compound  space group  theory  formation enthalpy [eV/atom]
AgLa₂C₃O₉F  P6̄m2  DFT-PBEsol  -2.20